{"formula": "RbInCrCl6", "sg": "No. 5", "xc": "HSE06", "calculated electronic band gap [eV]": 3.02}
{"formula": "Y2Pt2O7", "sg": "Fd-3m", "xc": "r2SCAN", "r2SCAN gap without SOC [eV]": 1.82}
{"formula": "Y5Ni2Te2", "sg": "Cmcm", "xc": "r2SCAN+rVV10", "density of states at the Fermi energy including spin-orbit interaction [per eV per atom]": 0.81}
{"formula": "C16H18O2", "sg": "No. 43", "xc": "r2SCAN+rVV10", "modulus of elasticity in shear [GPa]": 4.5, "modulus of elasticity in tension [GPa]": 11.9, "Poisson ratio": 0.32, "ρ [g/cc]": 1.26, "K [GPa]": 10.8, "AU": 0.98}
{"formula": "Bi2Nb3S6", "sg": "No. 193", "xc": "r2SCAN", "resistivity–mean free path product along the worst axis [×10⁻¹⁶ Ω m²]": 52.5}
{"formula": "Sc5Si3", "sg": "No. 140", "xc": "r2SCAN", "resistivity–mean free path product along the worst axis [×10⁻¹⁶ Ω m²]": 32.8, "current spin polarization [%]": 9}
{"formula": "A15 V3Co", "xc": "r2SCAN", "density of states at the Fermi energy [per eV per atom]": 0.50}
{"formula": "MnZrO4", "sg": "No. 13", "xc": "r2SCAN+U", "elastic stiffness C11 [GPa]": 385, "elastic stiffness C12 [GPa]": 133, "elastic stiffness C13 [GPa]": 162, "elastic stiffness C22 [GPa]": 273, "elastic stiffness C23 [GPa]": 108, "elastic stiffness C33 [GPa]": 430}